DFT results

r2SCAN meta-GGA predicts that a Ga atom (bonded to 4 O; to 5 O without the defect; 2.41 Å from the defect) at an O vacancy (charge 0; the missing O was bonded to 2 Ga and 2 Zn; nearest metals Ga at 1.4 Å, Zn at 1.6 Å, Zn at 2.3 Å, Ga at 2.4 Å and Zn at 3.5 Å) in amorphous InGaZnO4 (remark: not checked against measurements; a learned potential made the glass; with the core hole its sign may differ) has an initial-state gallium 1s core-electron binding energy minus its mean value in the film without defects of 0.26 eV and a defect-induced initial-state shift in the Ga 1s binding energy of the same atom of 0.12 eV.